Simulation summary

crystal  symmetry  system  method  remark  C<sub>Q</sub>(⁹¹Zr) [MHz]  Voronoi atomic spin population ρ [electrons]
monoclinic ZrO2  P21/c  N on O's site next to interstitial F, charge -1, spin 1/2, on the O site with 3 Zr at a mean 2.09 Å, about C1 symmetry, nucleus: Zr with 6 O at 2.07 to 2.35 Å, 1 N at 2.13 Å and 1 F at 2.54 Å, 2.13 Å from the atom with the most spin  DD-PBE0 on HSE06 geometries  this charge is never the stable one  -49.2  -0.002